When a zirconium-on-lutetium substitution in M'-TaLuO4 is calculated with r2SCAN with HSE06 band edges, the unpaired electrons (charge +1) is 0.00, the unpaired electrons (charge 0) is 1 and the unpaired electrons (charge -1) is 0.00.
We ran r2SCAN with HSE06 band edges on the magnesium vacancy in Pt3Mg2O8 (C2/m, no. 12) (remark: further charges may be stable) and found that its unpaired electrons (charge -1) is 1 and its unpaired electrons (charge -2) is 0.00.
When Se vacancy in Tl2HfSe3 (P21/m) (site 2e at 0.13 0.25 0.69) is calculated with r2SCAN+rVV10 with HSE06 band edges (remark: further charges may be stable), the unpaired electrons (charge +2) is 0.00, the unpaired electrons (charge +1) is 1 and the unpaired electrons (charge 0) is 0.00.
We ran r2SCAN with HSE06 band edges on antisite magnesium on the tin sublattice in Sn2MgO5 (Cmcm, no. 63) (remark: further charges may be stable) and found that its unpaired electrons (charge 0) is 0.00, its unpaired electrons (charge -1) is 1 and its unpaired electrons (charge -2) is 0.00.
We ran r2SCAN+rVV10 with HSE06 band edges on the silicon vacancy in ZnAg2SiTe4 (I-4, no. 82) (remark: further charges may be stable) and found that its unpaired electrons (charge +2) is 0.00, its unpaired electrons (charge -1) is 1, its unpaired electrons (charge -2) is 2 and its unpaired electrons (charge -3) is 1.
We ran r2SCAN with HSE06 band edges on Mn on Ca's site in SrCa3Ge2 (Pmc21) (site 2a at 0 0.33 0.37) and found that its unpaired electrons (charge 0) is 5.
When Li on Zn's site in MgZn3Se4 (I-42m) (site 4d at 0 0.5 0.25) is calculated with r2SCAN with HSE06 band edges (remark: further charges may be stable), the unpaired electrons (charge 0) is 1 and the unpaired electrons (charge -1) is 0.00.
When an arsenic-on-selenium substitution in Sr2Si2Se5 (P21/c, no. 14) (Wyckoff 4e, x = 0.09, y = 0.08, z = 0.94) is calculated with r2SCAN+rVV10 with HSE06 band edges, the unpaired electrons (charge +1) is 0.00, the unpaired electrons (charge 0) is 1 and the unpaired electrons (charge -1) is 0.00.